Simulation summary

Formula  Symmetry  Case  Functional  Remark  Result
Ge diffusion along the (10-12)[1-210] symmetric tilt grain boundary in hcp Ru  -  -  PBEsol  the same calculation in r2SCAN missed its lab check  migration barrier of the pair of substitutional Ge and a vacancy on Ru sites (along [1-210]) 2.34 eV; migration barrier of the pair of substitutional Ge and a vacancy on Ru sites (along [10-1-1]) 2.85 eV; migration barrier of the Ge interstitial or interstitialcy (along [1-210]) 0.93 eV
HfSiO4  I41/amd  Al on Si's site next to Si on Hf's site, charge 0, spin 1/2, about C1 symmetry, nucleus: Si with 6 O at 1.78 to 1.93 Å and 1 Si at 2.62 Å, part of the defect, 1.78 Å from the atom with the most spin  DD-PBE0 on HSE06 geometries  a lower, rearranged state exists; the isotropic part lacks core polarization  isotropic ²⁹Si hyperfine coupling a 20.7 MHz; axial ²⁹Si hyperfine coupling b (A∥ = a + 2b) -0.40 MHz
wurtzite GaN  P63mc  Ca on Ga's site next to P on N's site, net spin 1 μB at charge 0 and 0 μB at charge -1  HISS  the pair isn't bound at some charges; such values missed their lab check  emission width at 0 K (electron capture at charge 0) 0.39 eV; emission width at 0 K (hole capture at charge -1) 0.37 eV
gas-phase reaction Ti(NEtMe)(OMe)3 → Ti(OMe)3 + NEtMe  -  -  a collision-limit estimate on ωB97M-V//PBE0-D3(BJ)  not checked against measurements; unsure, as CCSD(T) disagrees  log10 of an upper bound on the high-pressure rate constant in s⁻¹ (200 °C) -9.9; log10 of an upper bound on the high-pressure rate constant in s⁻¹ (300 °C) -4.7; log10 of an upper bound on the high-pressure rate constant in s⁻¹ (400 °C) -0.9
interstitial H in amorphous In-Y-O with an In/Y atomic ratio of 5/1  -  mean over sites, Fermi level at the conduction band minimum, against ½H₂  DD-PBE0  a learned potential made the glass; not checked against measurements  formation energy (charge +1) -0.43 eV; formation energy (charge -1, counting only the hydride at -1) 0.80 eV
C₂H₆ adsorbed on Al/Cu-terminated η2-CuAl (001) (b < c < a axis convention)  -  -  optB88-vdW//rev-vdW-DF2  the same calculation in rev-vdW-DF2 missed its lab check  adsorption energy (negative if bound) -0.28 eV; formation energy (against CH4(g) and H2(g)) 0.44 eV
the aqueous cleavage of the Si-O bond of Si(C(CH3)3)(OH)2-OSiH3 (a cluster model of a low-k film or a silane's monolayer) by HF with H3O⁺  -  3 further explicit waters, etchant at 1 mol/L, its parts already together, associative path  ωB97M-V/SMD//B3LYP-D4  this method missed its lab check  Gibbs energy of the reactant complex relative to the separated reactants (25 °C) 20.8 kJ/mol; Gibbs energy of the first transition state relative to the separated reactants (Si-F forms and 3 H transfers, 25 °C) 75.6 kJ/mol; Gibbs energy of the first intermediate relative to the separated reactants (adduct, 25 °C) 34.4 kJ/mol; Gibbs energy of the second transition state relative to the separated reactants (H transfer, 25 °C) 66.1 kJ/mol; Gibbs energy of the second intermediate relative to the separated reactants (adduct, 25 °C) 56.1 kJ/mol; Gibbs energy of the third intermediate relative to the separated reactants (adduct, 25 °C) 50.2 kJ/mol
In-Ga-O in the amorphous phase (In:Ga at. ratio 1:1)  -  In atom (neighbours O at 1.99, 2.05 and 2.19 Å; H at 1.76 Å; nearest metal In at 3.21 Å; 1.76 Å from the defect) at an O vacancy holding one H (charge +1; as H on metal; the missing O was bonded to 3 In and 1 Ga; nearest metals In at 2.5 Å, In at 2.5 Å, In at 2.7 Å, Ga at 2.7 Å and In at 3.0 Å)  r²SCAN  such values missed their lab check, which had only other elements; a learned potential made the glass; includes a lasting rearrangement of the glass  quadrupole coupling C_Q of ¹¹⁵In 383 MHz; field-gradient asymmetry η 0.41
Si0.5Ge0.5(100), with OH on each dimer's Si and H on its Ge, on alternate sides of the row  -  F atom (in F4S, which has no bond to the surface; bonded to S; one of 2 alike) of reacted SF6 (split into F4S (with no bond to the surface) and 2 × F (on Si)), coverage 0.82 per nm²  r2SCAN ΔSCF on r2SCAN+rVV10 geometries  its lab check passed, but had no case like this; one random arrangement of the alloy; other products may be lower; less sure, as electrons probably drifted into a level that the hole pulls down  core-level F 1s binding energy (from the vacuum level of the adsorbate-free surface, calibrated to one measured line) 692.86 eV
fluorinated wurtzite ZnO(10-10), with 11.9 F per nm²  -  ligand transfer F* + HfCl4 → Cl* + HfFCl3, which hands Cl to a top Zn atom (originally bonded to 4 F and 1 O), 1.34 nm² cell  transition-state theory on HSE06-D3(BJ)//r2SCAN+rVV10  r2SCAN+rVV10 missed its lab check on barriers; a higher saddle may lie on the way; the products lie above the transition state; the saddle may be that of another motion; the surface is metastable, as it has a lower form  log10 of the rate constant of crossing the barrier in s⁻¹ (from the adsorbed state, 150 °C) 7.5; log10 of the rate constant of crossing the barrier in s⁻¹ (from the adsorbed state, 250 °C) 8.5; log10 of the rate constant of crossing the barrier in s⁻¹ (from the adsorbed state, 350 °C) 9.2
interstitial O in amorphous Ga-Zn-O with an Ga/Zn atomic ratio of 1/2  -  at a site where it rests at charge 0 as a peroxide ion, with O bonded to Ga at 1.97 Å, Zn at 2.29 Å, and O bonded to Zn at 2.05 Å, Ga at 2.11 Å, Zn at 2.21 Å, Fermi level at the conduction band minimum, against ½O2  HSE06  a learned potential made the glass; not checked against measurements, and a related check on crystals missed; one site in one model  formation energy (charge 0) 0.52 eV; formation energy (charge -2) -1.69 eV
gas-phase dissociation W(CO)4(py)⁻ → W(CO)4⁻ + pyridine  -  py: pyridine  ωB97M-V//ωB97X-D3(BJ)  not checked against measurements  dissociation energy at 0 K 1.37 eV
4H-silicon carbide  -  pair made of a carbon self-interstitial and vanadium replacing silicon, 4H polytype, charge +3, on the Si site with 4 C at 1.88 to 1.89 Å, atom: Si with 4 C at 1.83 to 2.31 Å and 1 V at 2.55 Å, 2.6 Å from the defect  r²SCAN  -  Bader charge of Si (ground state) 2.53 e; change in the Bader charge of Si (from the perfect crystal) -0.20 e
bare 2×2-reconstructed Si(111) containing adatoms and rest atoms, following bromine adsorption to 3.9 × 10¹⁴ cm⁻²  -  A = 1.53 nm² per surface cell  rev-vdW-DF2//r2SCAN+rVV10  r2SCAN+rVV10 missed its lab check on level shifts  shift of the vacuum level from the unmodified surface (against the potential deep in the slab) 0.43 eV
HfZrO4  Pc  Mg on Hf's site next to Si on Hf's site, polar orthorhombic phase, Hf and Zr in alternate (001) planes, charge -2, atom: O with 1 Si at 1.69 Å, 2 Zr at 2.15 to 2.33 Å and 1 Mg at 2.19 Å, 1.7 Å from the defect  PBEsol ΔSCF on r2SCAN geometries  such values missed their lab check  core-level O 1s binding-energy shift (relative to the same site in the perfect crystal) 0.97 eV; core-level O 1s binding-energy shift (relative to the mean over O's sites in the perfect crystal) 0.75 eV
clean (0001) face of Al₂O₃ in the alpha phase  -  C atom (bonded to 2 H, N and C; one of 2 alike) of intact adsorbed HNEt2, adsorption density 0.73 nm⁻²  r2SCAN on r2SCAN+rVV10 geometries  -  Bader charge of C (ground state) 0.32 e; Bader charge of C (with the core hole, counting its charge) -0.77 e; adsorbate's gain of Bader electrons with the core hole (which overstates the charge transfer) 0.08; range of the initial-state C 1s shifts over the like atoms (highest less lowest) 0.05 eV
polar orthorhombic (Pca21) Hf0.75Zr0.25O2 with Ca on 6.25% of the cation sites and compensating vacancies on 3.12% of the O sites  -  stress-free, one quasi-random Hf23Zr7Ca2O62 cell, single domain, axis 1 the long one and 3 along the polarization as counted from fluorite  LDA  not checked against measurements  piezoelectric constant d33 -2.5 pm/V; piezoelectric constant d31 0.4 pm/V; piezoelectric constant d32 -3.0 pm/V; piezoelectric constant d15 -0.8 pm/V; piezoelectric constant d24 7.5 pm/V; piezoelectric constant d33,f of a clamped film (along c) -3.41 pm/V
Cl transfer to the surface (SiHCl₃* → SiHCl₂* + Cl*) on the Si-terminated NbSi₂(10-12) slab with a preadsorbed Nb layer of 16.9 atoms nm⁻²  -  lateral cell area: 1.53 nm²  harmonic transition-state theory on optB88-vdW//rev-vdW-DF2  the same calculation in rev-vdW-DF2 missed its lab check on clean surfaces' barriers; the surface itself rearranges; the layer rearranges into a lower form than its reference; an adsorbed state may be short-lived; it may split as it lands; counts from the reactant's rearranged layer; the layer is metastable; the path may rise further; only an estimate, as no saddle converged; may be too fast, as any rise to the separated fragments isn't counted; a reactant or product has no intact minimum  log10 of the forward rate constant in s⁻¹ (200 °C) 10.0; log10 of the forward rate constant in s⁻¹ (300 °C) 10.3; log10 of the forward rate constant in s⁻¹ (400 °C) 10.6
aluminum nitride (AlN)  -  titanium replacing aluminum (TiAl), charge -1, spin 1, about C3v symmetry, nucleus: Al with 4 N at 1.89 to 1.93 Å, 4.73 Å from the atom with the most spin  PBEsol on HSE06 geometries  the isotropic part lacks core polarization  isotropic ²⁷Al hyperfine coupling a -0.69 MHz; axial ²⁷Al hyperfine coupling b (A∥ = a + 2b) 0.01 MHz
the gas-phase ligand exchange SiH(N(CH3)2)3 + Zn(C2H5)2 → Si(CH2CH3)(N(CH3)2)3 + ZnH(C2H5)  -  -  ωB97M-V//ωB97X-D3(BJ)  not checked against measurements  reaction enthalpy at 298 K -32.1 kJ/mol; Gibbs energy of reaction at 100 °C and 1 bar -25.9 kJ/mol; Gibbs energy of reaction at 200 °C and 1 bar -25.1 kJ/mol; Gibbs energy of reaction at 300 °C and 1 bar -24.5 kJ/mol; Gibbs energy of reaction at 400 °C and 1 bar -24.1 kJ/mol
Ga-Zn-O in the amorphous phase (Ga:Zn at. ratio 1:1)  -  O atom (bonded to 1 Ga and 2 Zn; 2.50 Å from the defect) at an O vacancy (charge 0; the missing O was bonded to 2 Ga and 1 Zn; nearest metals Ga at 1.2 Å, Ga at 1.6 Å, Zn at 2.1 Å, Zn at 2.8 Å and Ga at 3.2 Å)  r²SCAN  not checked against measurements; a learned potential made the glass; with the core hole its sign may differ  initial-state O 1s binding-energy shift (relative to its element's mean in the defect-free film) -0.53 eV; initial-state O 1s binding-energy shift (relative to the same atom without the defect) -0.20 eV
m-ZrO₂ (space group P21/c) with substitutional La at 3.12% of cation sites and H at 1.56% of anion sites  -  relaxed lattice parameters and positions (zero stress), one Zr₃₁LaO₆₃H SQS, no configurational averaging  PBEsol  not checked against measurements  energy relative to the polar Pca21 phase -38.9 meV per formula unit
Sr:ZrO₂, monoclinic P21/c, with Sr on 3.12% of cation sites, compensating V_O on 1.56% and uncompensated V_O on 3.12% of O sites  -  relaxed lattice parameters and positions (zero stress), one Zr₃₁SrO₆₁ SQS, no configurational averaging  LDA  not checked against measurements  shortest edge of the pseudocubic cell 5.081 Å; middle edge of the pseudocubic cell 5.194 Å; longest edge of the pseudocubic cell 5.223 Å
Re at the coincidence interface of Mo(110) with N-terminated wurtzite AlN(000-1)  -  one solute atom per 0.84 nm², matched at 6:5 surface cells, rotated by 19.5°, AlN strained by 1.4% and -0.6%  PBEsol  the same calculation in r2SCAN missed its lab check; an idealized interface, with no sites tried inside the AlN; includes a transfer of charge that parted faces wouldn't have  Rice-Wang change in the work of separation per solute atom (negative if embrittling) (solute on the AlN fracture surface) -0.95 eV
SiICH₃ on (131)-oriented C54 TiSi₂ with a mixed Si/Ti terminating layer (crystal axes chosen so that a < b < c)  -  -  rev-vdW-DF2  -  shortest bond from adsorbate Si to surface Si 2.39 Å; shortest bond from adsorbate Si to surface Ti 2.57 Å; shortest bond from adsorbate I to surface Ti 2.85 Å; C-H bond length within the adsorbate 1.10 Å; C-Si bond length within the adsorbate 1.90 Å; Si-I bond length within the adsorbate 2.69 Å
amorphous HfO₂ surface at a coverage of 6.7 OH per nm²  -  C atom (bonded to 3 H and C; one of 2 alike) of intact adsorbed SiH3(NEt2), adsorption density 0.84 nm⁻²  PBEsol ΔSCF on r2SCAN+rVV10 geometries  its lab check passed, but had no case like this; one small patch, and a learned potential made the glass  core-level C 1s binding energy (from the vacuum level of the adsorbate-free surface, calibrated to one measured line) 289.37 eV
[GeCl(H₂O)₂]⁺ + H₂O ⇌ [GeCl(OH)(H₂O)₂] + H⁺ (aq)  -  -  ωB97M-V/SMD//B3LYP-D4 with no outer waters and a literature proton hydration energy  this method missed its lab check; the method's mean absolute error on like measurements is 4.1 log units  pKa at 25 °C -4.0; standard Gibbs energy of reaction at 25 °C -23.0 kJ/mol
BH₃* → BH₂* + H* on Mo(110) precovered with 2.7 N(CH₃)₂/nm²  -  lateral cell area: 1.12 nm²  rev-vdW-DF2  -  B-H distance in the transition state (breaking bond) 1.79 Å; magnitude of the transition state's imaginary frequency (rigid slab) 628 cm-1; net Bader charge on the adsorbate in the transition state -0.93 e; zero-point correction to the forward barrier -0.09 eV
dimerized Ge(100) (2×1) with a monolayer of H, one on each dimer atom  -  surface Ge atom (bonded to 3 Ge, and to C of the adsorbate; level with the adsorbate-free surface's top heavy atom) beside the adsorbed product of the step Ge-H* + AlMe2(OiPr) → Ge-Me* + AlHMe(OiPr), adsorption density 0.78 nm⁻²  PBEsol ΔSCF on r2SCAN+rVV10 geometries  a 3p hole stands in for the 3d one; the product may have lower forms  core-level Ge 3d5/2 binding energy (from the vacuum level of the adsorbate-free surface, calibrated to one measured line) 33.82 eV; core-level Ge 3d5/2 binding-energy shift (relative to the substrate's own line) 0.12 eV
reaction Ir(hfac)(CO)2(g) + 5 HCOOH(g) → Ir(s) + 2 CO2(g) + 10 CO(g) + 5/2 H2(g) + 6 HF(g)  -  hfac: hexafluoroacetylacetonate  ωB97M(2) with measured sublimation enthalpies  the same calculation in ωB97M-V missed its lab check  reaction enthalpy at 298 K 3.37 eV
Ga:ZrO₂ in the antipolar Pbca phase, 12.5 cation% Ga, with compensating V_O on 3.12% of O sites  -  in-plane cell vectors of the polar phase's (111) plane scaled by -2% biaxial strain, own orientation of lowest energy, one special quasi-random Zr₂₈Ga₄O₆₂ cell  HSE06 on r2SCAN+rVV10 geometries  not checked against measurements  calculated band gap (counting any defect levels) 5.28 eV
reaction Ni(iPr-amd)2(g) + 2 Al(CH3)2Cl(g) + 1/2 H2(g) → NiAl(s) + Al(CH3)Cl2(g) + 2 CH3CH(CH3)NC(CH3)NC(CH3)CH3(g) + 3 CH4(g)  -  iPr-amd: N,N'-diisopropylacetamidinate  rev-vdW-DF2  this method missed its lab check, putting depositions too far uphill  electronic reaction energy -2.35 eV; reaction free energy with each gas at 1 bar (200 °C) -4.08 eV; reaction free energy with each gas at 1 bar (300 °C) -4.42 eV; reaction free energy with each gas at 1 bar (400 °C) -4.75 eV